* Mo₀.₂₅W₀.₇₅Se₂/PtSe₂ bilayer: r²SCAN+rVV10 with HSE06 band edges CBO (Mo₀.₂₅W₀.₇₅Se₂ − PtSe₂) 0.472 eV